{"compound": "Ta4W5Mo", "space_group": "P4/mmm", "method": "PET-MAD-S 1.6 (machine-learned potential)", "remark": "without LO-TO splitting", "top optical phonon [cm⁻¹]": 222}
{"compound": "rhombohedral TaNb2WC4", "space_group": "R3m", "method": "PET-OMat-S (machine-learned potential)", "remark": "without LO-TO splitting", "top optical phonon [cm⁻¹]": 662}